First-principles data

According to DFT-r2SCAN, a Ge-on-Ga substitution in GaZn2Sc [P4/mmm] (25% Ge-doped) has a lattice constant a of 3.989 Å, a c of 4.124 Å, an average distance from the impurity site to the 12 nearest atoms of 2.864 Å and a relative change in volume per atom of -0.196 %.
According to DFT-r2SCAN, a neutral B interstitial in Sr2AuIn7 [P4mm] (30-atom cell) has a maximum host-atom displacement of 1.212 Å.
At the DFT-PBEsol level, Mn4CaGe6 (100) [I-42m] (9.5 Å slab) shows a mean NN distance of 2.458 Å, a z_max − z_min of the slab's atomic positions of 8.720 Å and a shortest interatomic contact of 2.276 Å.
At the DFT-PBEsol level, Ga2Pd6Sc (110) [C2/m] (7.7 Å slab) shows a vacuum work function of 4.7 eV.